DFT results

Compound; Space group; System; Method; Remark; Result
Si (silicon); -; substitutional Se atom next to an interstitial F atom, net magnetization 0 μB (q = +1), 1 μB (q = 0); HSE; "it has rearranged away from the named sites; depends on the cell's size"; "(+1/0) level relative to the valence band maximum 1.08 eV; (+1/0) level's depth below the conduction band minimum 0.06 eV"
baddeleyite-type hafnia; -; Hf-site Lu next to the O vacancy, 3-fold Hf-coordinated O site, mean distance 2.08 Å, total magnetic moment 1 μB for q = 0 and 0 μB for q = -1; DD-r²SCAN; -; "(0/−1) level relative to the valence band maximum 5.05 eV; (0/−1) level's depth below the conduction band minimum 1.53 eV"
W-substitutional As in freestanding ML 2H-WSe2; -; -; r²SCAN+rVV10; such values missed their lab check; "(−1/−2) level relative to the valence band maximum 2.10 eV; (−1/−2) level's depth below the conduction band minimum -0.40 eV; ε(-1/-2) − E_vac -3.24 eV"
monoclinic InGaZnO4 (IGZO); P2/m, No. 10; Ga-site Sn next to In-site W, ordered-cation cell, In site, coordination number 6 (O), d_avg = 2.19 Å, M = 1 μB (q = +3), M = 2 μB (q = +2); HSE; "the same atoms are lower as another defect; the pair isn't bound at some charges"; "(+3/+2) level relative to the valence band maximum 2.35 eV; (+3/+2) level's depth below the conduction band minimum 0.67 eV"
ZnSe (zinc selenide); -; Zn-site Au, net magnetization 2 μB (q = +1), 1 μB (q = 0); r²SCAN; this method missed its lab check; "(+1/0) level relative to the valence band maximum 0.05 eV; (+1/0) level's depth below the conduction band minimum 1.83 eV"
α-aluminum oxide; -; O-site F next to Al-site Hf, lowest-energy structure taken separately for each charge; DD-r²SCAN; "its two charges lie on unlike sites or axes; not checked against measurements"; "(+1/0) level relative to the valence band maximum 7.78 eV; pressure coefficient of the (+1/0) charge transition level with respect to the valence band edge 28 meV/GPa; ∂(E_CBM − ε(+1/0))/∂P 23 meV/GPa"
hexagonal lanthana; -; La-site Sr, net magnetization 2 μB (q = +1), 1 μB (q = 0); HSE; "the same atoms are lower as another defect; the host itself traps this carrier about as well"; "(+1/0) level relative to the valence band maximum 0.39 eV; (+1/0) level's depth below the conduction band minimum 4.84 eV"
cubic scandia; Ia-3, No. 206; Sc-site Au, Wyckoff position 24d, coordinated by 6 O at an average distance of 2.12 Å; HSE; "spin-orbit coupling matters here, and is left out; less sure for a partly filled d or f shell; a charge may not be stable; the host's gap may be too narrow"; "(+1/0) level relative to the valence band maximum 1.24 eV; (+1/0) level's depth below the conduction band minimum 4.47 eV; (0/−1) level relative to the valence band maximum 3.14 eV; (0/−1) level's depth below the conduction band minimum 2.57 eV; (−1/−2) level relative to the valence band maximum 3.19 eV; (−1/−2) level's depth below the conduction band minimum 2.52 eV"
monoclinic ordered Ga0.125Al0.875N; Cm, No. 8; Ga-site Sr, chemically ordered alloy; DD-RSH-CAM; "a lower state may be missing; this method missed its lab check"; "(+2/+1) level relative to the valence band maximum 0.80 eV; (+2/+1) level's depth below the conduction band minimum 5.19 eV; (+1/0) level relative to the valence band maximum 1.28 eV; (+1/0) level's depth below the conduction band minimum 4.71 eV; (0/−1) level relative to the valence band maximum 2.02 eV; (0/−1) level's depth below the conduction band minimum 3.97 eV"
tetragonal ordered In0.5Al0.5P; P-4m2, No. 115; In-site Pt; r²SCAN with HSE06 band edges; "spin-orbit coupling matters here, and is left out; less sure for a partly filled d or f shell; a charge may not be stable"; "(+2/+1) level relative to the valence band maximum 0.03 eV; (+2/+1) level's depth below the conduction band minimum 2.24 eV"
Co atom inserted into amorphous GeS2; -; most stable site in each amorphous cell, cell-averaged; DD-PBE0 on r²SCAN geometries; "not checked against measurements; a learned potential made the glass; the guest binds to a flaw of the glass in some cells"; "(+2/+1) level relative to the valence band maximum 0.45 eV; (+1/0) level relative to the valence band maximum 0.71 eV; (0/−1) level relative to the valence band maximum 1.94 eV"
rock-salt lead selenide; Fm-3m, No. 225; Pb-site Sb; r²SCAN+rVV10 with HSE06 band edges + a hydrogenic model with r²SCAN's band mass; "spin-orbit coupling matters here, and is left out; this method missed its lab check"; "(+1/0) level relative to the valence band maximum 0.72 eV; (+1/0) level's depth below the conduction band minimum 0.00 eV"
c-indium(III) oxide; -; In-site Co, In site with 6 O ligands, mean bond length 2.18 Å, net spin moment 3 μB when the charge is +1 and 4 μB when it is 0, metastable geometry at charge +1; HISS; this method missed its lab check; "(+1/0) level relative to the valence band maximum 0.59 eV; (+1/0) level's depth below the conduction band minimum 2.96 eV"
4H-silicon carbide; -; Si-site P next to a C interstitial, lowest-energy structure taken separately for each charge; HSE; "the spin is unsure; not checked against measurements"; "(+1/0) level relative to the valence band maximum 1.48 eV; pressure coefficient of the (+1/0) charge transition level with respect to the valence band edge -5 meV/GPa; ∂(E_CBM − ε(+1/0))/∂P 8 meV/GPa"
zinc-blende GaP; F-43m; Cd on Ga's site next to a vacancy of Ga, in its lowest form at each charge; r²SCAN; "the pair may not be bound; not checked against measurements"; "(−2/−3) level relative to the valence band maximum 0.99 eV; pressure coefficient of the (-2/-3) charge transition level with respect to the valence band edge 43 meV/GPa; ∂(E_CBM − ε(-2/-3))/∂P -62 meV/GPa"
Si at the Sn site of monolayer SnSe in its puckered, phosphorene-type phase (free-standing); -; -; r²SCAN+rVV10; "one charge is never the lowest in HSE06 (negative U); such values missed their lab check"; "(+1/0) level relative to the valence band maximum 0.04 eV; (+1/0) level's depth below the conduction band minimum 1.35 eV; ε(+1/0) − E_vac -4.61 eV"